Computed values

1. gaseous PdH(acac), name: (acetylacetonato)hydridopalladium: binary-encounter-Bethe (BEB) theory on G0W0 levels//ωB97X-D3(BJ) (remark: not checked against measurements) total electron-impact ionization cross section at 70 eV 22.8 Å², total electron-impact ionization cross section at 100 eV 22.6 Å², total electron-impact ionization cross section at 200 eV 18.5 Å², total electron-impact ionization cross section at 500 eV 11.2 Å², total electron-impact ionization cross section at 1000 eV 6.86 Å²
2. pristine Ir(111), C atom (bonded to 3 H and Si; one of 2 alike) of intact adsorbed SiMe2Cl2, coverage 0.98 per nm²: r2SCAN on r2SCAN+rVV10 geometries (remark: at best metastable, as a reacted form is lower) initial-state Bader charge of C (no core hole) -0.80 e, C Bader charge (core-hole state, incl. hole charge) -1.46 e, ΔN_Bader of the adsorbate (core-hole state minus ground state, overestimates charge transfer) 0.29
3. transfer of one hydrogen atom from H2O2* to the surface, leaving OOH*, on Rh(111) initially covered with 1.9 Cp rings/nm², 1.57 nm² cell: rev-vdW-DF2 (remark: this method missed its lab check on clean surfaces' barriers; any barrier to entering the layer is left out; a reactant or product has no intact minimum; further bonds break past the saddle) transition-state energy relative to the gas-phase reactant -0.18 eV
4. (101) surface of α-cristobalite SiO2 with 4.9 Q³ silanols/nm², gain peak (mostly the bend of OH bonded to Si; the lower in wavenumber of 2 such) in the infrared difference spectrum (after less before, reacting groups only, field normal to the surface, 20 cm-1 line width) of the step O-H* + SiMe3(NC4H8) → O-SiMe2(NC4H8)* + CH4, 1.6 nm² cell: r2SCAN+rVV10 (remark: not checked against measurements; the product may have lower forms) IR intensity gain per cell, expressed as a single line of equal peak height 9.3 km/mol
5. the gas-phase protolysis GeH2(OCH3)2 + CH3OH → GeH(OCH3)3 + H2: transition-state theory with Eckart tunneling on ωB97M-V//ωB97X-D3(BJ) (remark: this method missed its lab check on rates) decadic logarithm of the reaction rate constant in cm³ per molecule per second at 100 °C in the high-pressure limit -33.6, decadic logarithm of the reaction rate constant in cm³ per molecule per second at 200 °C in the high-pressure limit -29.7, decadic logarithm of the reaction rate constant in cm³ per molecule per second at 300 °C in the high-pressure limit -27.1, decadic logarithm of the reaction rate constant in cm³ per molecule per second at 400 °C in the high-pressure limit -25.2
6. monoclinic ZrO2 (P21/c), La on Zr's site next to a vacancy of O, charge -2, spin 1/2, on the O site with 3 Zr at a mean 2.09 Å, about C1 symmetry, nucleus: Zr with 6 O at 2.16 to 2.46 Å, with the most spin: HSE06 hybrid DFT (remark: hardly checked against measurements for such a metal; much of the isotropic part may be the PAW potential's error; the isotropic part is numerically unsure by about 3 MHz; the orbital term is left out, and may be large; the isotropic part lacks core polarization) isotropic component of the ⁹¹Zr hyperfine tensor -25.2 MHz
7. hydroxylated hexagonal La2O3(0001) (10.0 OH/nm²), surface O atom (bonded to O and 3 La; 2.7 Å below the adsorbate-free surface's top heavy atom) beside reacted ClF3 (split into ClF2 (on La) and F (on La)), coverage 0.83 per nm²: PBEsol ΔSCF on r2SCAN+rVV10 geometries (remark: its lab check passed, but had no case like this; one of several forms of this termination; the surface is metastable, as it has a lower form; the substrate's O line converged slowly; other products may be lower; a little less sure, as it converged slowly) oxygen 1s core-electron binding energy shift (ΔCEBE) from the same level in the substrate 2.87 eV
8. Si(110) covered with hydrogen except at the reacting site, band of the Si-H stretch of SiH bonded to three Si (one mode per cell) beside the reacting site before the step SiH2Cl2(g) → SiHCl2* + H* (at two bonded surface atoms (bare Ge and bare Ge)), 1.3 nm² cell: rev-vdW-DF2 average bond length for the stretching mode 1.509 angstrom